Simulation summary

HSE gives tetragonal MoWAl in I4mm a calculated VBM–CBM gap of 0.00 eV. HSE gives tetragonal Ti2PtPdCu2Al2 in P-4m2 a calculated VBM–CBM gap of 0.00 eV.